Simulation summary

compound; symmetry; case; method; volume [Å³/atom]
trigonal CsMgSbBr₆; P312; -; HSE; 40
rhombohedral KInC₂O₆; R3̄; biaxially strained by +1.6% in the (0001) plane; GGA-PBEsol; 13